DFT results

According to DFT-LDA, BaSrZr2O6 (R3) (remark: doubtful: it includes the strain energy of another functional's geometry) has an enthalpy of formation of -3.56 eV atom⁻¹.

At the HSE06 hybrid DFT level, Al4 In1 P2 Sb3 (#8) shows an enthalpy of formation of -0.38 eV atom⁻¹.

According to DFT (PBEsol), Ag1 Al1 Se3 Si1 Te1 (#1) has an enthalpy of formation of -0.42 eV atom⁻¹.

According to SevenNet-l3i5 (machine-learned potential), ordered Mg₀.₅Hg₀.₅Se (#31) has an enthalpy of formation of -0.64 eV atom⁻¹.

According to vdW-DF2, Si2STeSe2 (Cm) has an enthalpy of formation of -0.32 eV atom⁻¹.

According to DFT (PBEsol), Al1 Co3 Ga2 (#123) has an enthalpy of formation of -0.43 eV atom⁻¹.

According to r2SCAN meta-GGA, As2 Ba1 Ni2 (#12) has an enthalpy of formation of -0.76 eV atom⁻¹.

At the DFT (PBEsol) level, Ba3SrNb2O9 (P-3m1) shows an enthalpy of formation of -2.99 eV atom⁻¹.

At the optB86b-vdW level, Mg1 Nb2 Sc1 (#123) shows an enthalpy of formation of 0.21 eV atom⁻¹.

At the HSE06 hybrid DFT level, Cd1 Hg1 Mg4 S6 (#156) shows an enthalpy of formation of -1.22 eV atom⁻¹.

At the HSE06 hybrid DFT level, Ga6 Mg1 Zr1 (#123) (remark: doubtful: it includes the strain energy of another functional's geometry) shows an enthalpy of formation of -0.27 eV atom⁻¹.

According to DFT-LDA, SnCd2Hg2Se5 (I-4m2) has an enthalpy of formation of -0.29 eV atom⁻¹.

At the SOGGA level, Ca3 Se2 Te1 (#164) shows an enthalpy of formation of -1.84 eV atom⁻¹.

Measurements on Na3P (P63/mmc) find a formation enthalpy of -32 kcal/mol (Na3As type). According to r2SCAN meta-GGA, hexagonal Na₃P (#194) has an enthalpy of formation of -0.47 eV atom⁻¹.

At the TM level, Al4 Sc1 Ti2 (#139) shows an enthalpy of formation of -0.41 eV atom⁻¹.

At the DFT (PBEsol) level, PdHgF6 (R-3) shows an enthalpy of formation of -1.36 eV atom⁻¹.